Calculated properties

Cs6ZnFeO5 [Cm]; r²SCAN+U+rVV10; minimum Fe–O interatomic distance 1.87 Å; minimum Zn–O interatomic distance 1.88 Å; minimum Cs–O interatomic distance 2.84 Å
Hf2NbGe2 [P4/mbm]; r²SCAN; nearest-neighbour Ge–Ge distance 2.54 Å; minimum Hf–Ge interatomic distance 2.69 Å; minimum Nb–Ge interatomic distance 2.72 Å
Ni9S8 [C222, #21]; r²SCAN; minimum Ni–S interatomic distance 2.15 Å
Br6LaNp [P-6, #174]; r²SCAN+U; minimum Np–Br interatomic distance 3.07 Å; minimum La–Br interatomic distance 3.10 Å
Ag2AlY [Fm-3m, #225]; r²SCAN; minimum Ag–Al interatomic distance 2.94 Å; minimum Y–Ag interatomic distance 2.94 Å
TiTaNb [P3m1]; r²SCAN; minimum Ta–Nb interatomic distance 2.79 Å; minimum Ti–Nb interatomic distance 2.84 Å
BaCs4Se9Sn3 [R3, #146]; r²SCAN+rVV10; minimum Sn–Se interatomic distance 2.49 Å; minimum Ba–Se interatomic distance 3.25 Å; minimum Cs–Se interatomic distance 3.69 Å
BaPd2Si2 [C2/m, #12]; r²SCAN; minimum Pd–Si interatomic distance 2.41 Å; minimum Ba–Pd interatomic distance 3.40 Å